Cs2ScAgH6 (Fm-3m) / PBEsol / mean electron mass 1.15 electron masses
MoPt<sub>2</sub>Se<sub>5</sub>Te (#8) / LAK / calculated smallest direct gap 0.273 eV
Lu<sub>2</sub>S<sub>3</sub> (#166), +2% biaxial strain in the (0001) plane / HSE06+D3 / calculated smallest direct gap 3.600 eV / hole mass (harmonic mean over directions) 0.825 m_e / energy relative to the unstrained cell 7.526 meV/atom / mean in-plane stress, positive in tension 2.389 GPa
N (C2/c), at 4 GPa / PET-MAD-S 1.6+D3(BJ) (machine-learned potential) / volume 14.8 Å³ per atom